Computed values

Task: estimate the r2SCAN result for MoZrSi (Pnma) (species: O2).
Answer: energy given off on taking up O2 10.00 eV per molecule and mass that the first step takes up as O2 8.3 %

Task: estimate the r2SCAN result for YPt2Al2 (I4/mmm) (species: O2).
Answer: energy given off on taking up O2 10.90 eV per molecule and mass that the first step takes up as O2 2.7 %

Task: estimate the r2SCAN result for α-WB (I4₁/amd) (species: O2).
Answer: energy given off on taking up O2 7.52 eV per molecule and mass that the first step takes up as O2 6.2 %

Q: What does r2SCAN give for HfScN₂ (R-3m) (species: O2)?
A: The energy given off on taking up O2 is 9.18 eV per molecule and the mass that the first step takes up as O2 is 1.3 %.

Q: What does r2SCAN give for BiPbPd₆ (P4/mmm) (species: O2)?
A: The energy given off on taking up O2 is 3.42 eV per molecule and the mass that the first step takes up as O2 is 0.7 %.

Q: What does r2SCAN give for NiSb₂ (Pnnm) (species: O2)?
A: The energy given off on taking up O2 is 4.59 eV per molecule and the mass that the first step takes up as O2 is 7.9 %.

Q: What does r2SCAN give for Ta₅Ge₃ (I4/mcm) (species: O2)?
A: The energy given off on taking up O2 is 8.12 eV per molecule and the mass that the first step takes up as O2 is 17.8 %.

Task: estimate the r2SCAN result for Al₄RhLu₂Si₂ (I4/mmm) (species: O2).
Answer: energy given off on taking up O2 10.83 eV per molecule and mass that the first step takes up as O2 12.2 %